Simulation summary

| formula | case | theory | remark | result |
|---|---|---|---|---|
| α-cristobalite SiO2(101) with 4.9 single silanols per nm² | reaction O-AlMe2* + N2H4 → O-AlMe(NHNH2)* + CH4 (co-reactant's ligand exchange; following O-H* + AlMe3 → O-AlMe2* + CH4; the grafted Al is bonded to one O and one OH of the surface), 1.63 nm² cell | transition-state theory on RPBE//r2SCAN+rVV10 | r2SCAN+rVV10 missed its lab check on barriers | log₁₀ of the first-order rate constant for reaction from the adsorbed state, in s⁻¹, at 100 °C -1.2; log₁₀ of the first-order rate constant for reaction from the adsorbed state, in s⁻¹, at 200 °C 1.5; log₁₀ of the first-order rate constant for reaction from the adsorbed state, in s⁻¹, at 300 °C 3.3; log₁₀ of the first-order rate constant for reaction from the adsorbed state, in s⁻¹, at 400 °C 4.6 |
| Si(100)-(2×1) slab fully H-capped at the dimers, one H per dimer atom | etch step (*Si)SiF3 → *SiF + SiF2(g) (SiF2 leaving; once the site has reacted with 2 HF), A = 1.18 nm² per surface cell | transition-state theory on ωB97M-V//r2SCAN+rVV10 with a CCSD(T) cluster correction | r2SCAN+rVV10 missed its lab check on barriers | log10 of the rate coefficient for barrier crossing in s⁻¹ at 25 °C -25.7; log10 of the rate coefficient for barrier crossing in s⁻¹ at 250 °C -8.8; log10 of the rate coefficient for barrier crossing in s⁻¹ at 600 °C 0.1 |
| otherwise H-terminated Si(001)-(2×1) | reaction AsH3(g) → AsH2* + H* (dissociative adsorption; AsH2 goes to the Si atom and H to the Ge atom) at the two atoms of one dimer (bare Si and bare Ge), lateral cell area of 2.36 nm² | transition-state theory on r2SCAN+rVV10 | this method missed its lab check on barriers | log₁₀ of the first-order rate constant for reaction from the adsorbed state, in s⁻¹, at 800 °C 10.2; log₁₀ of the first-order rate constant for reaction from the adsorbed state, in s⁻¹, at 1000 °C 10.6 |